* amorphous Ga-Zn oxide (Ga:Zn = 1:1), Ga atom (neighbours O at 1.83, 1.84 and 1.96 Å; nearest metal Zn at 3.01 Å; 1.69 Å from the defect) with the most spin in its sphere at an O vacancy (charge +1; the missing O was bonded to 1 Ga and 2 Zn; nearest metals Ga at 1.7 Å, Zn at 2.0 Å, Zn at 2.1 Å, Zn at 2.9 Å and Zn at 3.8 Å): r2SCAN meta-GGA (remark: not checked against measurements; a learned potential made the glass; this method's Ga and In couplings were 30 to 70% too small in two measured radicals; the isotropic part lacks core polarization; this form is never the stable one in HSE06) isotropic ⁶⁹Ga hyperfine coupling 2257 MHz, principal ⁶⁹Ga hyperfine value (smallest in size) 2184 MHz, principal ⁶⁹Ga hyperfine value (middle in size) 2185 MHz, principal ⁶⁹Ga hyperfine value (largest in size) 2403 MHz